DFT results

According to PBE, As_S in a sheet of WS2 (tungsten sulfide) (substituted fraction x = 1/24) has a calculated widest band gap in the vicinity of the Fermi level of 1.803 eV and a calculated ε(lowest unoccupied) − ε(highest occupied) of 0.000 eV.
According to PBE, HfZrCl8 (hafnium zirconium chloride) (space group P2, #3) (remark: doubtful: it includes the strain energy of another functional's geometry) has a mixing enthalpy with respect to P2/c HfCl4 and P2/c ZrCl4 of -0.210 meV/atom.